HSE06 on r2SCAN+rVV10 geometries run on Al0.75Sc0.25N, layered hexagonal, buckling suppressed by constraint, In dopant on 8.33% of cation sites, stress-free, one quasi-random Al32Sc12In4N48 cell (remark: not checked against measurements) finished: energy relative to the wurtzite-type (B4) structure = 148.8 meV per formula unit
r2SCAN+rVV10 run on one Mo atom on free-standing monolayer 1T-HfS2 with one S vacancy in the upper face (remark: not checked against measurements; assumes that the spin changes freely) finished: permeation barrier through the sheet from the upper side, relative to the adsorption site where the atom lands = 2.54 eV, ΔE‡ for upward passage through the sheet, relative to the landing site on the lower face = 2.90 eV